monoclinic SrMgCuF₈ [#8] was studied in AM05+U, where its largest spin moment on one atom equals 0.812 μB.

Ac2MnNiO6 [C2/m] was studied in GGA-PBEsol, where its largest spin moment on one atom equals 2.667 μB.

Y3NiAlS7 [P63] was studied in GGA-PBEsol, where its largest spin moment on one atom equals 1.141 μB.

Ir substituting for Sn in CaSnO3 [R-3] (1 in 8) was studied in r²SCAN+D3(BJ) (remark: doubtful: the run may have ended in a false, metastable or unconverged electronic or spin state), where its largest spin moment on one atom equals 0.555 μB.